Simulation summary

r2SCAN gives a free-standing 5.06 nm thick (110) film of Cu (Fm-3m) (40 atomic layers) a relaxed d_1,2 (top layer = 1) of 1.141 Å, a relaxed d_2,3 (top layer = 1) of 1.316 Å and a relaxed d_3,4 (top layer = 1) of 1.254 Å. r2SCAN gives a free-standing 3 nm thick (100) film of nickel monoaluminide (NiAl) (Pm$\bar{3}$m) (21-layer slab, Al-terminated on both sides) a relaxed d_1,2 (top layer = 1) of 1.325 Å, a relaxed d_2,3 (top layer = 1) of 1.492 Å and a relaxed d_3,4 (top layer = 1) of 1.443 Å.